DFT results

Task: estimate the MS1 result for Ag2Fe2Rh8Al3Ga (space group #139) (remark: doubtful: it includes the strain energy of another functional's geometry).
Answer: heat of formation -0.52 eV/atom

Task: estimate the PET-OMat-S (machine-learned potential) result for Fe5Al2 (space group R-3m).
Answer: heat of formation -0.22 eV/atom

Q: What does MACE-MPA-0 (machine-learned potential) give for TaMo6 (space group #166)?
A: The heat of formation is -0.08 eV/atom.

Task: estimate the r2SCAN meta-GGA result for In3Ga5P4As4 (space group #8).
Answer: heat of formation -0.41 eV/atom

Task: estimate the HSE06 hybrid DFT result for In3GaS6 (space group #1).
Answer: heat of formation -0.67 eV/atom

Q: What does r2SCAN meta-GGA give for Sr2Ni3RuGe4 (space group #21)?
A: The heat of formation is -0.54 eV/atom.

Task: estimate the PET-OMAD-S (machine-learned potential) result for Ir3Zn (space group #139).
Answer: heat of formation -0.06 eV/atom

Task: estimate the rev-vdW-DF2 result for MnS2 (space group #186).
Answer: heat of formation -0.69 eV/atom
When MnS2 (hauserite, Pa-3) is measured, the formation enthalpy is -223.8 kJ/mol (298.15 K).

Q: What does SevenNet-l3i5 (machine-learned potential) give for CsRbKCdF5 (space group #44)?
A: The heat of formation is -2.61 eV/atom.

Task: estimate the r2SCAN meta-GGA result for Ba8Sn3GeP8 (space group P1).
Answer: heat of formation -1.01 eV/atom

Q: What does r2SCAN meta-GGA give for SnPbSi8Ge8C2 (space group #1)?
A: The heat of formation is 0.24 eV/atom.

Q: What does MACE-MPA-0 (machine-learned potential) give for Zr8N2O3 (space group #12)?
A: The heat of formation is -1.79 eV/atom.